formula & symmetry & case & method & result \\
\hline
SrSc$_{1.5}$Tb$_{0.5}$S$_4$ & #62 & random solid solution & DFT-r2SCAN & mixing energy 8.6 meV/atom; interaction parameter 0.161 eV per shared site; density 3.83 g/cm³; volume above Vegard's law 0.1 % \\
Pb$_{0.745}$Ca$_{0.255}$S & #225 & random solid solution & r2SCAN+rVV10 & mixing energy 11.8 meV/atom; interaction parameter 0.125 eV per shared site; density 6.42 g/cm³; volume above Vegard's law 0.5 % \\
GdV$_{0.875}$Al$_{0.125}$O$_3$ & #62 & random solid solution & r2SCAN+U & mixing energy 4.6 meV/atom; interaction parameter 0.213 eV per shared site; net spin moment 1.05 μB/atom; density 7.38 g/cm³; volume above Vegard's law 0.1 % \\
Co$_2$Mn$_{0.75}$V$_{0.25}$Al & #225 & random solid solution & DFT-r2SCAN & mixing energy -24.5 meV/atom; interaction parameter -0.522 eV per shared site; net spin moment 0.88 μB/atom; density 7.20 g/cm³; volume above Vegard's law 0.3 % \\
GdTi$_{0.625}$Al$_{0.375}$O$_3$ & #62 & random solid solution & r2SCAN+U & mixing energy 16.4 meV/atom; interaction parameter 0.350 eV per shared site; net spin moment 1.28 μB/atom; density 7.18 g/cm³; volume above Vegard's law 0.6 % \\
Pb$_{0.733}$Ag$_{0.267}$Te & #225 & random solid solution & r2SCAN+rVV10 & mixing energy 55.4 meV/atom; interaction parameter 0.567 eV per shared site; density 8.16 g/cm³; volume above Vegard's law 0.2 % \\
Ti$_2$In$_{0.75}$Al$_{0.25}$N & #194 & random solid solution & DFT-r2SCAN & mixing energy 5.2 meV/atom; interaction parameter 0.111 eV per shared site; density 6.01 g/cm³; volume above Vegard's law 0.0 % \\
Ba$_{2.688}$Sr$_{0.312}$GeO & #62 & random solid solution & r2SCAN+rVV10 & mixing energy 6.1 meV/atom; interaction parameter 0.109 eV per shared site; density 5.38 g/cm³; volume above Vegard's law 0.1 % \\
Cr$_{0.5}$Ti$_{0.5}$N & #225 & random solid solution & DFT-r2SCAN & mixing energy 51.1 meV/atom; interaction parameter 0.409 eV per shared site; density 5.76 g/cm³; volume above Vegard's law 0.5 % \\
CaBiRu$_2$O$_7$ & #227 & random solid solution & DFT-r2SCAN & mixing energy -45.8 meV/atom; interaction parameter -1.008 eV per shared site; net spin moment 0.00 μB/atom; density 6.94 g/cm³; volume above Vegard's law -0.3 % \\
Cu$_3$V$_{1.5}$As$_{0.5}$O$_8$ & #2 & random solid solution & DFT-r2SCAN & mixing energy 0.9 meV/atom; interaction parameter 0.033 eV per shared site; net spin moment 0.00 μB/atom; density 4.63 g/cm³; volume above Vegard's law 0.0 % \\
Nb$_{1.5}$Fe$_{0.5}$O$_5$ & #15 & random solid solution & DFT-r2SCAN & mixing energy 43.2 meV/atom; interaction parameter 0.806 eV per shared site; density 5.19 g/cm³; volume above Vegard's law 0.4 % \\
Ba$_{1.786}$Sr$_{0.214}$In$_2$O$_5$ & #46 & random solid solution & DFT-r2SCAN & mixing energy 1.0 meV/atom; interaction parameter 0.048 eV per shared site; density 6.27 g/cm³; volume above Vegard's law 0.0 % \\
Mn$_{0.5}$Rh$_{0.5}$Sn$_2$ & #140 & random solid solution & DFT-r2SCAN & mixing energy 10.4 meV/atom; interaction parameter 0.125 eV per shared site; density 8.59 g/cm³; volume above Vegard's law 0.0 % \\
Cu$_2$Zn$_{0.5}$Fe$_{0.5}$GeS$_4$ & #121 & random solid solution & DFT-r2SCAN & mixing energy -0.3 meV/atom; interaction parameter -0.009 eV per shared site; net spin moment 0.00 μB/atom; density 4.37 g/cm³; volume above Vegard's law -0.1 % \\
Gd$_{0.25}$La$_{1.75}$Sn$_2$O$_7$ & #227 & random solid solution & DFT-r2SCAN & mixing energy 0.6 meV/atom; interaction parameter 0.029 eV per shared site; net spin moment 0.00 μB/atom; density 6.86 g/cm³; volume above Vegard's law 0.0 % \\